First-principles data

compound & space group & system & method & average distance from each atom to its closest neighbor [Å] & film thickness measured between the outermost atomic centers [Å] & shortest interatomic contact [Å] \\
\hline
ordered CdS0.2Se0.8 & I-4, No. 82 & (100) surface plane, 19.1 Å thin film & HSE06 & 2.560 & 19.02 & 2.370 \\
Co2PtNi8 & C2/m, No. 12 & (001) surface plane, 10.7 Å thin film & r2SCAN & 2.413 & 10.20 & 2.375 \\
TiTa2NbC4 & P4/mmm & (110) surface, 8.8 Å film & r2SCAN & 2.117 & 6.771 & 2.033 \\
SrGaN & P4/nmm, No. 129 & (100) surface plane, 5.7 Å thin film & r2SCAN & 2.045 & 4.237 & 1.796 \\
BaNiGa2 & R-3m, No. 166 & (10-10) surface plane, 7.2 Å thin film & r2SCAN & 2.598 & 6.054 & 2.299 \\
RbTlCdSe2 & C2/m, No. 12 & (010) surface plane, 6.6 Å thin film & PBEsol & 2.806 & 4.981 & 2.577 \\
ZrIrAs & P-62m & (10-10) surface, 11.4 Å film & PBEsol & 2.567 & 10.04 & 2.474 \\
HfPd4Zn5 & P4/mmm & (101) surface, 6.0 Å film & r2SCAN & 2.553 & 5.485 & 2.519 \\
NiAl5 & P-3m1, No. 164 & (11-20) surface plane, 8.4 Å thin film & r2SCAN & 2.558 & 6.972 & 2.310 \\
Hg2ZnS3 & Cmc21 & (100) surface, 6.0 Å film & HSE06 & 2.394 & 4.057 & 2.369 \\
MgYRh & P-62m, No. 189 & (10-10) surface plane, 18.8 Å thin film & r2SCAN & 2.762 & 17.51 & 2.624 \\
FrZnBi & P-6m2, No. 187 & (11-20) surface plane, 4.7 Å thin film & r2SCAN & 2.982 & 3.105 & 2.582 \\